Computed values

When Pb$_8$S$_5$Se$_3$ in Pmm2 is calculated with HSE06, the calculated maximum bandgap in the neighbourhood of the Fermi energy is 0.807 eV and the calculated energy separation between the highest filled and lowest empty states is 0.807 eV.